Crystal	Space group	Method	Remark	ΔE_mix vs. R-3m Y2CSe and R-3m La2CSe [meV/atom]
La4Y2C3Se3	C2/m	HSEsol	doubtful: it includes the strain energy of another functional's geometry	29.35